DFT results

Calculations on an In atom (neighbours O at 2.04, 2.06, 2.09 and 2.23 Å; H at 1.87 Å; nearest metal Ga at 3.00 Å; 1.87 Å from the defect) at an O vacancy holding one H (charge +1; as H on metal; the missing O was bonded to 3 In; nearest metals In at 2.0 Å, In at 2.1 Å, In at 2.5 Å, Ga at 3.2 Å and In at 3.5 Å) in amorphous indium gallium oxide with an atomic In:Ga ratio of 1:1 with HSE06 on r²SCAN geometries (remark: such values missed their lab check, which had only other elements; a learned potential made the glass) yield a quadrupole coupling C_Q of ¹¹⁵In of 263 MHz and a field-gradient asymmetry η of 0.22.
With HSE06 on r²SCAN geometries, we obtain for an In atom (neighbours O at 2.06, 2.10, 2.10, 2.14, 2.20 and 2.56 Å; nearest metal Ga at 3.10 Å; 2.64 Å from the defect) at interstitial H (charge +1; as a hydroxyl; nearest metals In at 2.6 Å, In at 2.6 Å, Ga at 2.8 Å, Zn at 3.1 Å and In at 3.1 Å) in amorphous InGaZnO4 of low density (5.53 g/cm³) (remark: such values missed their lab check, which had only other elements; a learned potential made the glass; includes a lasting rearrangement of the glass) a quadrupole coupling C_Q of ¹¹⁵In of 288 MHz and a field-gradient asymmetry η of 0.11.
Calculations on an In atom (bonded to 6 O at 2.14 to 2.33 Å) in amorphous In-Zn oxide (In:Zn = 2:1) (defect-free, quenched sample 1) with HSE06 on r²SCAN geometries (remark: such values missed their lab check, which had only other elements; a learned potential made the glass) yield a quadrupole coupling C_Q of ¹¹⁵In of -118 MHz.
Calculations on an In atom (bonded to 5 O at 2.02 to 2.25 Å) in amorphous indium gallium oxide with an atomic In:Ga ratio of 3:1 (pristine, quenched model 3) with LAK on r²SCAN geometries (remark: such values missed their lab check, which had only other elements; a learned potential made the glass; the sign means little, as η is near 1) yield a quadrupole coupling C_Q of ¹¹⁵In of -256 MHz.
Calculations on an In atom (bonded to 5 O and 1 H; to 5 O without the defect; 1.86 Å from the defect) at interstitial H (charge -1; as H on metal; nearest metals Ga at 1.8 Å, In at 1.9 Å, Ga at 2.8 Å, In at 3.1 Å and In at 3.3 Å) in amorphous In-Ga-Zn oxide (In:Ga:Zn = 2:2:1) with r²SCAN (remark: such values missed their lab check, which had only other elements; a learned potential made the glass; usually not the lowest form at this charge) yield a quadrupole coupling C_Q of ¹¹⁵In of -230 MHz and a field-gradient asymmetry η of 0.58.
Calculations on an In atom (bonded to 5 O; 3.15 Å from the defect) at an O vacancy (charge +2; the missing O was bonded to 3 In; nearest metals In at 2.6 Å, In at 2.6 Å, In at 2.7 Å, In at 3.1 Å and In at 3.5 Å) in amorphous In-Ga-Zn-O (In:Ga:Zn = 3:1:1) with LAK on r²SCAN geometries (remark: such values missed their lab check, which had only other elements; a learned potential made the glass) yield a quadrupole coupling C_Q of ¹¹⁵In of -108 MHz.
With LAK on r²SCAN geometries, we obtain for an In atom (neighbours O at 2.06, 2.06, 2.06, 2.10 and 2.40 Å; nearest metal In at 3.17 Å; 2.39 Å from the defect) at an O vacancy (charge +2; the missing O was bonded to 3 In; nearest metals In at 1.7 Å, In at 2.3 Å, In at 2.4 Å, In at 3.1 Å and In at 3.3 Å) in amorphous In-Ga-Zn-O (In:Ga:Zn = 10:1:1) (remark: such values missed their lab check, which had only other elements; a learned potential made the glass; includes a lasting rearrangement of the glass) a quadrupole coupling C_Q of ¹¹⁵In of -132 MHz and a field-gradient asymmetry η of 0.65.
Calculations on an In atom (bonded to 6 O at 2.09 to 2.32 Å) in amorphous In-Ga-Zn oxide (In:Ga:Zn = 4:1:1) (defect-free, quenched sample 2) with r²SCAN (remark: such values missed their lab check, which had only other elements; a learned potential made the glass; the sign means little, as η is near 1) yield a quadrupole coupling C_Q of ¹¹⁵In of 261 MHz and a field-gradient asymmetry η of 0.98.
With LAK on r²SCAN geometries, we obtain for an In atom (bonded to 5 O at 2.06 to 2.34 Å) in amorphous In-Ga-Zn oxide (In:Ga:Zn = 1:1:2) (defect-free, quenched sample 5) (remark: such values missed their lab check, which had only other elements; a learned potential made the glass) a quadrupole coupling C_Q of ¹¹⁵In of -172 MHz.
Calculations on an In atom (bonded to 6 O at 2.16 to 2.30 Å) in amorphous In2O3 (defect-free, quenched sample 1) with HSE06 on r²SCAN geometries (remark: such values missed their lab check, which had only other elements; a learned potential made the glass) yield a quadrupole coupling C_Q of ¹¹⁵In of -133 MHz.
With r²SCAN, we obtain for an In atom (bonded to 6 O; to 5 O without the defect; 2.84 Å from the defect) at interstitial H (charge -1; as a hydroxyl; nearest metals In at 2.7 Å, In at 2.8 Å, In at 2.8 Å, In at 2.8 Å and In at 2.9 Å) in amorphous indium zinc oxide with an atomic In:Zn ratio of 5:1 (remark: such values missed their lab check, which had only other elements; a learned potential made the glass; metals trap two of the electrons, and in HSE06 such forms are almost never as stable as charge +1; includes a lasting rearrangement of the glass) a quadrupole coupling C_Q of ¹¹⁵In of 195 MHz and a field-gradient asymmetry η of 0.77.
Calculations on an In atom (bonded to 5 O; 2.57 Å from the defect) at an O vacancy holding two H (charge +2; as one H on metal and a hydroxyl; the missing O was bonded to 3 In; nearest metals In at 2.0 Å, In at 2.3 Å, In at 2.6 Å, In at 2.9 Å and In at 3.3 Å) in amorphous In-Ga-Zn-O (In:Ga:Zn = 5:1:6) with HSE06 on r²SCAN geometries (remark: such values missed their lab check, which had only other elements; a learned potential made the glass) yield a quadrupole coupling C_Q of ¹¹⁵In of -208 MHz.
With r²SCAN, we obtain for an In atom (bonded to 5 O; 2.33 Å from the defect) at an O vacancy (charge 0; the missing O was bonded to 3 In; nearest metals In at 1.8 Å, In at 1.9 Å, In at 2.3 Å, Zn at 3.1 Å and Zn at 3.2 Å) in amorphous indium zinc oxide with an atomic In:Zn ratio of 1:5 (remark: such values missed their lab check, which had only other elements; a learned potential made the glass; the sign means little, as η is near 1) a quadrupole coupling C_Q of ¹¹⁵In of 288 MHz and a field-gradient asymmetry η of 0.98.
With HSE06 on r²SCAN geometries, we obtain for an In atom (bonded to 5 O and 1 H; to 6 O without the defect; 2.05 Å from the defect) at an O vacancy holding one H (charge -1; as H on metal; the missing O was bonded to 2 In and 1 Ga; nearest metals Ga at 1.6 Å, In at 1.9 Å, In at 2.3 Å, In at 3.2 Å and Zn at 3.3 Å) in amorphous In-Ga-Zn-O (In:Ga:Zn = 1:2:1) (remark: such values missed their lab check, which had only other elements; a learned potential made the glass; metals trap two of the electrons, and in HSE06 such forms are almost never as stable as charge +1) a quadrupole coupling C_Q of ¹¹⁵In of -144 MHz.
Calculations on an In atom (bonded to 6 O at 2.17 to 2.59 Å) in amorphous In-Ga-Zn oxide (In:Ga:Zn = 2:1:1) (defect-free, quenched sample 7) with r²SCAN with semicore states (remark: such values missed their lab check, which had only other elements; a learned potential made the glass) yield a quadrupole coupling C_Q of ¹¹⁵In of 178 MHz.
Calculations on an In atom (bonded to 6 O; 3.14 Å from the defect) at interstitial H (charge -1; as a hydroxyl; nearest metals In at 2.4 Å, In at 2.5 Å, Ga at 2.9 Å, Ga at 2.9 Å and In at 3.1 Å) in amorphous In-Ga-Zn-O (In:Ga:Zn = 4:2:3) with r²SCAN (remark: such values missed their lab check, which had only other elements; a learned potential made the glass; it may ionize in a larger cell; metals trap two of the electrons, and in HSE06 such forms are almost never as stable as charge +1; includes a lasting rearrangement of the glass) yield a quadrupole coupling C_Q of ¹¹⁵In of -50 MHz and a field-gradient asymmetry η of 0.70.
Calculations on an In atom (with a share of the trapped electrons; neighbours O at 2.13, 2.21 and 2.46 Å; nearest metal Ga at 2.89 Å; 3.28 Å from the defect) at interstitial H (charge -1; as a hydroxyl; nearest metals Ga at 2.4 Å, Zn at 2.6 Å, In at 2.7 Å, Ga at 2.8 Å and In at 2.9 Å) in amorphous In-Ga-Zn oxide (In:Ga:Zn = 3:2:1) with r²SCAN (remark: such values missed their lab check, which had only other elements; a learned potential made the glass; it may ionize in a larger cell; metals trap two of the electrons, and in HSE06 such forms are almost never as stable as charge +1; the sign means little, as η is near 1) yield a quadrupole coupling C_Q of ¹¹⁵In of -292 MHz and a field-gradient asymmetry η of 1.
With LAK on r²SCAN geometries, we obtain for an In atom (neighbours O at 2.10, 2.14, 2.17, 2.21, 2.29 and 2.51 Å; nearest metal Zn at 2.90 Å; 2.34 Å from the defect) at interstitial H (charge +1; as a hydroxyl; nearest metals Zn at 2.3 Å, In at 2.3 Å, Zn at 2.4 Å, Ga at 2.7 Å and Zn at 3.0 Å) in amorphous In-Ga-Zn-O (In:Ga:Zn = 2:1:3) (remark: such values missed their lab check, which had only other elements; a learned potential made the glass) a quadrupole coupling C_Q of ¹¹⁵In of -259 MHz and a field-gradient asymmetry η of 0.19.
With HSE06 on r²SCAN geometries, we obtain for an In atom (bonded to 6 O; 3.88 Å from the defect) at interstitial H (charge -1; as H on metal; nearest metals In at 2.0 Å, In at 2.0 Å, Zn at 2.8 Å, In at 2.9 Å and In at 3.8 Å) in amorphous indium zinc oxide with an atomic In:Zn ratio of 1:1 (remark: such values missed their lab check, which had only other elements; a learned potential made the glass; usually not the lowest form at this charge) a quadrupole coupling C_Q of ¹¹⁵In of -190 MHz.
Calculations on an In atom (with a share of the trapped electrons; neighbours O at 2.21, 2.28 and 2.37 Å; nearest metal Zn at 3.04 Å; 4.13 Å from the defect) at interstitial H (charge -1; as a hydroxyl; nearest metals Ga at 2.4 Å, Zn at 2.6 Å, In at 3.0 Å, Ga at 3.1 Å and Zn at 3.3 Å) in amorphous In-Ga-Zn-O (In:Ga:Zn = 1:3:2) with HSE06 on r²SCAN geometries (remark: such values missed their lab check, which had only other elements; a learned potential made the glass; metals trap two of the electrons, and in HSE06 such forms are almost never as stable as charge +1; includes a lasting rearrangement of the glass) yield a quadrupole coupling C_Q of ¹¹⁵In of -314 MHz and a field-gradient asymmetry η of 0.63.
Calculations on an In atom (bonded to 5 O; to 6 O without the defect; 2.50 Å from the defect) at an O vacancy (charge 0; the missing O was bonded to 3 In and 1 Ga; nearest metals Ga at 1.8 Å, In at 2.0 Å, In at 2.4 Å, In at 2.5 Å and Ga at 3.5 Å) in amorphous In-Ga-Zn-O (In:Ga:Zn = 2:1:2) with r²SCAN (remark: such values missed their lab check, which had only other elements; a learned potential made the glass) yield a quadrupole coupling C_Q of ¹¹⁵In of -185 MHz and a field-gradient asymmetry η of 0.82.
With LAK on r²SCAN geometries, we obtain for an In atom (bonded to 4 O; to 5 O without the defect; 2.84 Å from the defect) at an O vacancy holding one H (charge +1; as H on metal; the missing O was bonded to 1 In, 1 Ga and 2 Zn; nearest metals Ga at 1.9 Å, Zn at 2.0 Å, Zn at 2.4 Å, In at 2.8 Å and Zn at 3.6 Å) in amorphous In-Ga-Zn-O (In:Ga:Zn = 1:3:6) (remark: such values missed their lab check, which had only other elements; a learned potential made the glass) a quadrupole coupling C_Q of ¹¹⁵In of 280 MHz.
Calculations on an In atom (bonded to 5 O at 2.07 to 2.18 Å) (the higher in coupling of 2 such) in amorphous In-Ga-Zn-O (In:Ga:Zn = 3:1:2) (pristine, quenched model 5) with r²SCAN (remark: such values missed their lab check, which had only other elements; a learned potential made the glass) yield a quadrupole coupling C_Q of ¹¹⁵In of 205 MHz and a field-gradient asymmetry η of 0.56.
Calculations on an In atom (bonded to 5 O; 3.63 Å from the defect) at an O vacancy (charge +2; the missing O was bonded to 2 In and 1 Ga; nearest metals Ga at 1.8 Å, In at 2.5 Å, In at 2.6 Å, In at 2.9 Å and In at 3.4 Å) in amorphous indium gallium oxide with an atomic In:Ga ratio of 2:1 with r²SCAN (remark: such values missed their lab check, which had only other elements; a learned potential made the glass; includes a lasting rearrangement of the glass) yield a quadrupole coupling C_Q of ¹¹⁵In of 268 MHz and a field-gradient asymmetry η of 0.39.